First-principles data

* KLaZr₂O₆ (I-42m), +2.4% (001) biaxial strain: DFT (r2SCAN) average volume per atom 14.4 A^3/atom
* ordered Ba₀.₅Ca₀.₅TiO₃ (P4/mmm): DFT (r2SCAN) average volume per atom 12.1 A^3/atom
* defect chalcopyrite ZnGa₂Se₄ (I-4), +2% biaxial (001) strain at constant perpendicular cell length: DFT (r2SCAN) m_h* (harmonic average over directions) 0.362 m₀, energy relative to the unstrained structure 4.918 meV/atom, mean in-plane stress (negative in compression) 1.771 GPa
* MoNbCo₆ (P4/mmm): SevenNet-l3i5 (machine-learned potential) elastic tensor component C44 106.3 GPa, Poisson's ratio (Hill) 0.342, polycrystalline longitudinal sound velocity 6.079 km s⁻¹, shear sound speed (polycrystalline) 2.980 km s⁻¹, elastic Debye temperature θ_D 436.8 K